r²SCAN gives a (1 0 0)-oriented monoclinic Tl3SeF surface (P21/m, No. 11) (15.2 Å slab) an E_surf of 0.2 J/m^2.
PET-MAD-S 1.6 (machine-learned potential) predicts that a (11-20)-oriented hexagonal SnTa4C2As surface (P-6m2, No. 187) (8.1 Å slab) has an E_surf of 2.3 J/m^2.
PET-MAD-S 1.6 (machine-learned potential) gives a (0 0 1)-oriented monoclinic ZnCaP surface (C2/m, No. 12) (18.8 Å slab) an E_surf of 0.6 J/m^2.
GGA-PBEsol gives a (0 1 0)-oriented orthorhombic NbTa2AsP2 surface (Amm2, No. 38) (19.9 Å slab) an E_surf of 2.9 J/m^2.
LDA predicts that the (100) surface of FePdNi (I4mm) (6.5 Å film) (remark: doubtful: it includes the strain energy of another functional's geometry) has an E_surf of 2.6 J/m^2.
GGA-PBEsol gives a (1 0 0)-oriented orthorhombic Al2Ni surface (Immm, No. 71) (4.7 Å slab) an E_surf of 1.7 J/m^2.
r2SCAN+rVV10 predicts that a (1 0 0)-oriented tetragonal NiTi2 surface (I4/mmm, No. 139) (13.4 Å slab) has an E_surf of 2.7 J/m^2.
r²SCAN gives the (0001) surface of MoGe2 (P6222) (11.2 Å film) an E_surf of 1.4 J/m^2.
r2SCAN+rVV10 predicts that the (010) surface of PdNi2Ge2 (Pm) (12.9 Å film) has an E_surf of 1.8 J/m^2.
Experimentally, InP (F-43m) has a surface energy of 0.86 J/m² (single crystal, (110) face, indentation bend fracture). r2SCAN+D3(BJ)-ATM predicts that the (100) surface of InP (P42/mnm) (17.9 Å film) has an E_surf of 0.6 J/m^2.
r²SCAN gives a (11-20)-oriented rhombohedral ordered Mg0.4Cd0.6Se0.6Te0.4 surface (R3m, No. 160) (8.8 Å slab) an E_surf of 0.3 J/m^2.
LDA predicts that a (1 1 0)-oriented tetragonal Zn3Cu2Nb surface (P4/mmm, No. 123) (4.0 Å slab) (remark: doubtful: it includes the strain energy of another functional's geometry) has an E_surf of 2.2 J/m^2.